[r²SCAN] cubic AlSc in Pm-3m, cubic, Co at the Al position (CoAl): Bader charge of Co = -1.32 e, magnetic moment of Co = 1.75 μB, relaxation volume = -4.8 Å³, shortest Co-Sc distance = 2.85 Å, shortest Co-Al distance = 3.36 Å
[r²SCAN] interstitially incorporated Co in amorphous Nb2O5, charge +3 e, most stable site in each amorphous cell, cell-averaged (remark: a learned potential made the glass): Bader charge of Co = 1.60 e, net spin moment = 2 μB
[r2SCAN on r2SCAN+rVV10 geometries] bare Co(0001) surface, surface Co atom (bonded to 9 Co, and to Ti of the adsorbate; level with the adsorbate-free surface's top heavy atom; one of 2 alike) beside the adsorbed product of the step Ti(NMe2)4 → Ti(NMe2)3* + NMe2*, surface concentration Γ = 1.19 nm⁻² (remark: the product may have lower forms): Bader charge of Co (ground state) = -0.37 e, Bader charge of Co (with the core hole, counting its charge) = -0.41 e, local spin moment of Co (ground state) = 1.62 μB, local spin moment of Co (with the core hole) = 0.35 μB, range of the initial-state Co 2p3/2 shifts over the like atoms (highest less lowest) = 0.09 eV
[r²SCAN] interstitially incorporated Co in amorphous ZrO2, charge +1 e, most stable site in each amorphous cell, cell-averaged (remark: a learned potential made the glass): Bader charge of Co = 0.88 e, net spin moment = 2 μB